When polar orthorhombic HfO₂ (space group Pca2_1) with 6.25% of the cations replaced by Ca and 6.25% by W (unstressed, one Hf₂₈Ca₂W₂O₆₄ SQS, uniform polarization inversion, polar → tetragonal → reversed polar) is calculated with PBEsol (remark: not checked against measurements), the switching barrier is 46.5 meV per formula unit, the energy of the reversed state relative to the start, with the dopants left in place is -8.6 meV per formula unit and the spontaneous polarization (half the charge switched along c) is 53.5 μC/cm².
When an ordered monolayer of the alcohol C8H18O (R-OH → RO* + H*, R = octyl, H* on a surface anion) on uncovered (0001) surface of the hexagonal phase of La₂O₃ (Γ = 4.99 molecules nm⁻², 2/cell) is calculated with rev-vdW-DF2 (remark: this kind of calculation missed its lab check; such tilts were far too large; includes a rearrangement of the surface), the mean tilt of the tails from the surface normal is 41.5 degrees.
We ran r²SCAN on a freestanding 2.12-nm-thick (001)-oriented thin film of Os₂Al₃ in I4/mmm, no. 139 (15-atomic-layer slab, both surfaces Al-terminated, unrelaxed spacing of 1.26 Å to the subsurface Os layer, T = 300 K, transport along [110]) (remark: not checked against measurements) and found that its ballistic conductance per width (Fermi level shifted by -0.2 eV) is 18.7 G₀/nm, its ballistic conductance per width (Fermi level shifted by -0.1 eV) is 16.0 G₀/nm, its ballistic conductance per width (Fermi level shifted by +0.1 eV) is 12.8 G₀/nm and its ballistic conductance per width (Fermi level shifted by +0.2 eV) is 11.6 G₀/nm.
When N-site C neighboring H at an interstitial site in BN (boron nitride) in F-43m, no. 216 (charge -1, spin 1/2, about Cs symmetry, nucleus: N with 4 B at 1.55 to 1.57 Å, 2.54 Å from the atom with the most spin) is calculated with PBEsol on HSE06 geometries (remark: this charge is never the stable one), the isotropic ¹⁴N hyperfine coupling a is 7.66 MHz, the axial ¹⁴N hyperfine coupling b (A∥ = a + 2b) is 0.46 MHz, the quadrupole coupling eQVzz/h of ¹⁴N is -0.12 MHz and the net spin on the atom (in its Voronoi cell) is 0.014 electrons.